DFT results

Ir(111), with a quarter layer of O in fcc hollows (2×2), surface Ir atom (bonded to 9 Ir, and to Cl of the adsorbate; 1.2 Å below the adsorbate-free surface's top heavy atom; one of 2 alike) beside intact adsorbed NbCl5, coverage 0.98 per nm² by r²SCAN ΔSCF on r²SCAN+rVV10 geometries (remark: its lab check passed, but had no case like this; partly dissociated, with a bond stretched by over 18%; at best metastable, as a reacted form is lower; a bond of the surface opens) => Ir 4f7/2 BE (vs. E_F, one-point calibration to experiment) 60.50 eV, Ir 4f7/2 core-level shift with respect to the substrate line -0.31 eV, Ir 4f7/2 XPS shift due to initial-state effects, measured from the substrate's own peak -0.36 eV, ΔBE_final(Ir 4f7/2) vs. substrate peak 0.05 eV